Calculated properties

formula; theory; result
dimerized surface with H₂N–Si–CH₂–Si(CH₂)–H units; Quantum ESPRESSO (PBE, equivalent core); "ΔEB(Si 2p) of the left atom 0.98 eV; Si 2p core-level shift of the right atom 0.59 eV"
bridged dimer structure HO–Si(O)(O)–NH–Si(O)–CH₃ (ε = +0.5%); VASP (PBE, half hole); "ΔEB(Si 2p) of the left atom 3.02 eV; Si 2p core-level shift of the right atom 1.43 eV"
surface of H–Si–NH–Si–Br dimers strained by +0.5%; r2SCAN ΔSCF with a full core hole; "ΔEB(Si 2p) of the left atom 0.62 eV; Si 2p core-level shift of the right atom 1.42 eV"
H₂N-Si-CH₂-Si-CCH dimer structure; Quantum ESPRESSO (PBE, equivalent core); "ΔEB(Si 2p) of the left atom 0.69 eV; Si 2p core-level shift of the right atom 0.86 eV"
H₂N-Si-CH₂-Si-CH₃ dimer structure; r2SCAN ΔSCF with a full core hole; "ΔEB(Si 2p) of the left atom 0.66 eV; Si 2p core-level shift of the right atom 0.68 eV"
Si dimer terminated by Cl on the left atom and H on the right at a strain of +0.5%; Quantum ESPRESSO (PBE, equivalent core); "ΔEB(Si 2p) of the left atom 0.75 eV; Si 2p core-level shift of the right atom 0.16 eV"
−1%-strained surface of HO–Si–Si–H dimers; Quantum ESPRESSO (PBE, equivalent core); "ΔEB(Si 2p) of the left atom 0.97 eV; Si 2p core-level shift of the right atom 0.21 eV"
H3C–Si–CH2–Si–OCH3 dimers at +0.5% strain; VASP (PBE, half hole); ΔEB(Si 2p) of the left atom 0.49 eV
HO-Si(O)(O)-NH-Si-CH₃ dimer configuration at an applied strain of +0.5%; VASP (PBE, half hole); "ΔEB(Si 2p) of the left atom 3.52 eV; Si 2p core-level shift of the right atom 0.93 eV"
CH₂-bridged dimer H–Si(O)(O)–CH₂–Si–CH₃; VASP (PBE, half hole); "ΔEB(Si 2p) of the left atom 2.70 eV; Si 2p core-level shift of the right atom 0.71 eV"
O-bridged dimer H₂N–Si–O–Si(NH)–OH (strain ε = +0.5%); Quantum ESPRESSO (PBE, equivalent core); "ΔEB(Si 2p) of the left atom 1.66 eV; Si 2p core-level shift of the right atom 2.05 eV"
surface of H₃CO–Si–Si(O)–H dimers strained by +1.5%; VASP (PBE, half hole); "ΔEB(Si 2p) of the left atom 0.61 eV; Si 2p core-level shift of the right atom 0.42 eV"
HS–Si–NH–Si–Br dimers at +0.5% strain; VASP (PBE, half hole); "ΔEB(Si 2p) of the left atom 0.99 eV; Si 2p core-level shift of the right atom 1.06 eV"
H₂N–Si(NH)–O–Si–F surface dimer under +0.5% strain; VASP (PBE, half hole); "ΔEB(Si 2p) of the left atom 1.52 eV; Si 2p core-level shift of the right atom 2.03 eV"
H–Si–Si(O)–H surface dimer (ε = −0.5%); Quantum ESPRESSO (PBE, equivalent core); "ΔEB(Si 2p) of the left atom 0.05 eV; Si 2p core-level shift of the right atom 0.66 eV"
H3CO–Si–Si–F dimers at +1% strain; Quantum ESPRESSO (PBE, equivalent core); "ΔEB(Si 2p) of the left atom 0.74 eV; Si 2p core-level shift of the right atom 0.98 eV"